Computed values

r²SCAN+rVV10 predicts that an orthorhombic Mg<sub>3</sub>CdSe<sub>4</sub>(010) slab (space group Pmn2<sub>1</sub>, #31) has a surface energy per unit area of 0.53 J m⁻².
r²SCAN+rVV10 gives an orthorhombic Na<sub>3</sub>AlAs<sub>2</sub>(010) slab (space group Ibam, #72) a surface energy per unit area of 0.40 J m⁻².
r²SCAN+rVV10 predicts that a monoclinic InNb<sub>3</sub>O<sub>9</sub>(001) slab (space group P2<sub>1</sub>/c, #14) has a surface energy per unit area of 1.14 J m⁻².
r²SCAN predicts that a hexagonal Sc<sub>4</sub>SnN<sub>3</sub>(10-12) slab (space group P6<sub>3</sub>/mmc, #194) has a surface energy per unit area of 1.65 J m⁻².
r²SCAN predicts that a tetragonal La<sub>2</sub>ReO<sub>5</sub>(101) slab (space group I4/m, #87) has a surface energy per unit area of 0.96 J m⁻².
r²SCAN predicts that a MgAgAs-type hafnium nickel tin(210) slab (NSP calculation) has a surface energy per unit area of 2.20 J m⁻².
r²SCAN predicts that a triclinic LiAg<sub>3</sub>O<sub>4</sub>(111) slab (space group P-1, #2) has a surface energy per unit area of 0.74 J m⁻².
r²SCAN+rVV10 gives a tetragonal Zn<sub>2</sub>SiSe<sub>4</sub>(211) slab (space group I-42m, #121) a surface energy per unit area of 0.57 J m⁻².
r²SCAN predicts that a rhombohedral Fe<sub>4</sub>Co<sub>3</sub>Ge(10-11) slab (space group R-3m, #166) has a surface energy per unit area of 1.77 J m⁻².
r²SCAN+rVV10 gives an orthorhombic NaRhBi(101) slab (space group Pnma, #62) a surface energy per unit area of 0.59 J m⁻².
r²SCAN predicts that a monoclinic Sr<sub>2</sub>Ag<sub>3</sub>Al(001) slab (space group Cm, #8) has a surface energy per unit area of 0.55 J m⁻².
PBEsol predicts that a monoclinic Sc<sub>4</sub>Zn(201) slab (space group C2/m, #12) has a surface energy per unit area of 1.33 J m⁻².
r²SCAN+rVV10 predicts that a monoclinic Lu(OH)<sub>2</sub>Cl(100) slab (space group P2<sub>1</sub>/m, #11) has a surface energy per unit area of 0.52 J m⁻².
r²SCAN predicts that an orthorhombic Sr<sub>2</sub>Y<sub>2</sub>O<sub>5</sub>(100) slab (space group Cmce, #64) has a surface energy per unit area of 1.01 J m⁻².
r²SCAN gives a dolomite-type SrSn(BO<sub>3</sub>)<sub>2</sub>(01-12) slab a surface energy per unit area of 0.88 J m⁻².
r²SCAN predicts that a cubic TiMoTc<sub>2</sub>(210) slab (space group Fm-3m, #225) has a surface energy per unit area of 3.34 J m⁻².